Simulation summary

| crystal | system | theory | remark | reaction energy of the ligand's uptake [eV] |
|---|---|---|---|---|
| fluorinated monoclinic HfO2(-111), with 18.3 F per nm² | reaction Hf(OCH3)2* + F* + CH3OH(g) → Hf(OCH3)3* + HF(g) at a top Hf atom (originally bonded to 6 F; already out on the surface, 6.3 Å from its lattice site), in a rebuilt form of the surface, 1.31 nm² cell | RPBE//r²SCAN+rVV10 | not checked against measurements; includes a rearrangement of the surface; the surface has many rebuilt forms, and lower ones may exist; the surface is metastable, as it has a lower form | 0.44 |